Simulation summary

Within r2SCAN meta-GGA, YMgPt4Si2 (space group Amm2) is found to have an interband ε2 (0.5 eV) of 39, an interband ε2 (0.75 eV) of 27, an interband ε2 (1 eV) of 18, an interband ε2 (1.25 eV) of 19, an interband ε2 (1.5 eV) of 22 and an interband ε2 (2 eV) of 16.